Simulation summary

| Compound | Symmetry | System | Theory | Heat of formation [eV atom⁻¹] | observed |
|---|---|---|---|---|---|
| RaLuCuSe3 | Cmcm | - | r²SCAN | -1.76 | - |
| KGe2Te2 | P-3m1 | - | r2SCAN+rVV10 | -0.22 | - |
| Li2CO3 | Cc | - | r²SCAN | -1.98 | Li2CO3 (C2/c): formation enthalpy = -1215.9 kJ/mol, or -2.1003 eV/atom (298 K) |
| KYPdSn | F-43m | - | r²SCAN | -0.32 | - |
| Cs3MnO4 | Imm2 | - | r2SCAN+U | -1.76 | - |
| InBr | Fm-3m | - | PBE | -0.67 | InBr (Cmcm): formation enthalpy = -175.3 kJ/mol (298.15 K) |
| LaRh2Ga3 | P6/mmm | - | PBE | -0.73 | - |
| BiO2 | C2/c | - | PBE | -0.98 | - |
| NbVCo4Zn2 | P4/mmm | - | r²SCAN | -0.16 | - |
| ZnHfN2 | Pmc21 | - | r²SCAN | -1.12 | - |
| Rb2USe4 | I4/mmm | - | r2SCAN+rVV10 | -1.31 | - |
| Fe3Br5F2 | P2/m | - | r2SCAN+U+rVV10 | -1.26 | - |
| As2Te3 | C2 | - | rev-vdW-DF2 | 0.05 | As2Te3 (C2/m): formation enthalpy = -9 kcal/mol (298 K) |
| ZrCr2B6 | P6/mmm | no spin | r²SCAN | -0.46 | - |
| Tl3MnFeS4 | C2 | - | r²SCAN | -0.65 | - |
| RbKO | R-3m | - | vdW-DF3-opt2 | -1.15 | - |
| CsLiMgI4 | I222 | - | r²SCAN | -1.45 | - |
| Eu2RuH6 | Fm-3m | - | r²SCAN | -0.68 | - |
| Na3Zr2Sn2N5 | P3m1 | - | r²SCAN | -0.86 | - |
| LuUO4 | I41/amd | - | r²SCAN | -3.73 | - |
| argyrodite-type Na6PS5I | - | - | r2SCAN+rVV10 | -1.08 | - |
| U3Si5B7 | Pm | - | r²SCAN | -0.24 | - |
| BaSrYTaO6 | F-43m | - | r²SCAN | -3.44 | - |
| GaCrSe3 | Fddd | - | PBE | -0.52 | - |